{"formula": "rutile (TiO2)", "case": "Re replacing Ti, N↑ − N↓ equivalent to 2 μB at q = +1 and 3 μB at q = 0, higher-lying local minimum at q = +1", "xc": "HSE06 hybrid DFT", "remark": "depends on the cell's size; such values missed their lab check", "ΔE_rel at q = +1, initial geometry q = 0 [eV]": 0.85, "Huang–Rhys factor on the q = +1 potential energy surface, starting from the q = 0 structure": 21, "energy of the effective phonon mode at charge +1, 1D configuration coordinate for the +1/0 transition [meV]": 32, "ΔE_rel at q = 0, initial geometry q = +1 [eV]": 0.81, "Huang–Rhys factor on the q = 0 potential energy surface, starting from the q = +1 structure": 21, "energy of the effective phonon mode at charge 0, 1D configuration coordinate for the +1/0 transition [meV]": 30}
{"formula": "hexagonal Ru", "sg": "P6_3/mmc", "case": "C_i-H_i defect pair, supercell of 96 sites, pair distance 3.49 Å, 1 shared host neighbour, C with 6 and H with 6 neighbouring Ru", "xc": "PBEsol on rescaled r2SCAN geometries", "remark": "not checked against measurements", "E_bind (> 0 attractive, < 0 repulsive) [eV]": -0.041}
{"formula": "bare C54-TiSi2(001)", "case": "surface Ti atom (bonded to 8 Si, and to O and C of the adsorbate; level with the adsorbate-free surface's top heavy atom) beside intact adsorbed Mo(CO)6, coverage 0.64 per nm²", "xc": "RPBE ΔSCF on r2SCAN+rVV10 geometries", "remark": "its lab check passed, but had no case like this; the thin slab distorts; the surface is metastable, as it has a lower form; its calibration, in a metal, may not carry over; at best metastable, as a reacted form is lower", "Ti 2p3/2 binding energy (referenced to the Fermi level, calibrated to one measured line) [eV]": 453.91}
{"formula": "5L MoSe2 (AbA/CaC/AbA/BcB/CaC)", "case": "sites labeled bottom to top, uppercase for anions and lowercase for cations", "xc": "r2SCAN+rVV10", "lattice parameter fixed to that of the isolated monolayer [Å]": 3.302, "Δφ (electrostatic potential in vacuum, above minus below) [mV]": -99.8, "out-of-plane dipole moment per unit area P_2D (positive upward) [pC/m]": -0.884}